DFT results

compound, symmetry, system, method, remark, result
ordered In₀.₂₅Ga₀.₅Al₀.₂₅P, Amm2, -, PBEsol, -, reciprocal of the direction-averaged inverse hole effective mass 0.230 m0; maximum phonon frequency at Γ (simulation cell) 413.3 cm-1; mixing energy relative to In₃AlP₄ and Ga₃AlP₄ in the Amm2 structure 17.85 meV per atom
ThMn₂Ge₂(100) surface, I4/mmm, 4.0 Å thick film, PBEsol, -, workfunction 4.24 eV
CsRbI2, R-3m, -, PBE, -, bulk modulus K 9 GPa
GaN, -, "(110) film, about 8 Å thick, with B for the outermost Ga", PBE, -, ionization potential 6.03 eV
Ti₂PBr, P6̄m2, -, vdW-DF2, doubtful, density of states within about 0.2 eV of the Fermi energy 0.338 states/eV per atom
TiTaSi₄(010) surface, Amm2, 7.1 Å thick film, PBE, -, γ_surf 1.75 J/m²
TaSiC₂, P3m1, "substitutional Bi on the Si site (site 3 of 3), sublattice concentration 1/9", PBE, -, a 3.254 Å; unit-cell parameter c 16.74 Å; mean dopant–neighbour distance over the 4 closest atoms 2.300 Å; relative variation of the volume per atom 3.158 %
ordered InAs₀.₁₂₅P₀.₃₇₅Sb₀.₅, P3m1, -, PET-OMAD-S (machine-learned potential), -, Voigt–Reuss–Hill shear modulus 21.26 GPa; modulus of elasticity (Hill average) 55.69 GPa; C11 77.44 GPa; C12 38.70 GPa; C13 27.06 GPa; C33 99.48 GPa
ordered Sn₀.₅Ge₀.₅S(010) surface, Cm, 5.9 Å thick film, revPBE, -, theoretical direct band gap 0.665 eV
rhombohedral Bi₂Se₃, R3̄m, "nanosheet, 1-layer-thick film", PBE+D3(BJ), -, energy of cleavage 0.41 J/m²
ordered Sn₀.₅Ge₀.₅Se, P2₁/m, "nanosheet, 1-layer-thick film", HSE06@PBE, -, ionization potential 5.00 eV
Ca₂Pb₃Sn₂Sb, P4̄m2, -, r2SCAN, -, density of states within about 0.4 eV of the Fermi energy 0.447 states/eV per atom